DFT results

Task: estimate the RPBE on rescaled r²SCAN geometries result for Br bound to the N vacancy in TaN (tantalum nitride) in P-62m, No. 189 (remark: not checked against measurements; the small cell strains the interstitial, raising its energy).
Answer: log10 of the vacancy-to-host-atom ratio at which half of the bromine is trapped at 100 °C -43.7, log10 of the vacancy-to-host-atom ratio at which half of the bromine is trapped at 400 °C -24.2 and log10 of the vacancy-to-host-atom ratio at which half of the bromine is trapped at 800 °C -15.2